Computed values

monoclinic MgSc4Al6O16 (space group C2) by r²SCAN => magnetic moment 0.00 μB/atom
cubic La4Ga3 (space group I-43d) by r²SCAN => bulk modulus 48 GPa
triclinic Al7GeW12O48 (space group P1) by HSE => theoretical band gap 2.91 eV
monoclinic Zr2N2Te (space group C2/c), elements: metals by r²SCAN (remark: another defect is cheaper) => energy of the cheapest swap of two unlike atoms 11.08 eV